Q: What does the study of adsorption in BEEF-vdW (on RPBE's structures) give for the (10-1) surface of Ti2NbC2 in C2/c?
A: The spread of the adsorption energy of Cl over BEEF-vdW's ensemble is 0.27 eV.

Task: estimate the the study of adsorption in BEEF-vdW (on RPBE's structures) result for the (0001) surface plane of Al$_{7}$C$_{3}$N$_{3}$ in P6$_{3}$mc.
Answer: spread of the adsorption energy of Cl over BEEF-vdW's ensemble 0.32 eV